At the HSE06 level, a substitutional Mn impurity at the C site in 4H-carborundum (4H polytype, quasi-cubic (k) C site, charge +2, 3 unpaired electrons, Mn relaxed off the site, like an interstitial beside a vacancy) (remark: from a small supercell, whose images affect the defect strongly) shows an interatomic distance between Mn and the 4th nearest of the silicon atoms neighboring it or its starting position of 3.30 Å and a k_stretch(Mn–Si) for the 4th closest Si to Mn among those adjacent to it or to its initial site of -0.9 eV/Å².